Computed values

According to r2SCAN+rVV10, a surface Hf atom (bonded to 6 O, and to N of the adsorbate; 1.8 Å below the adsorbate-free surface's top heavy atom) beside intact adsorbed NMe3 on hydroxylated m-HfO₂(-111) with terminal and bridging OH coverages of 2.3 and 2.3 nm⁻² (at a coverage of 0.76/nm²) has a shortest Hf-O bond distance of 2.04 Å, a longest Hf–O bond length of 2.30 Å and a surface–adsorbate Hf–N bond length of 2.50 Å.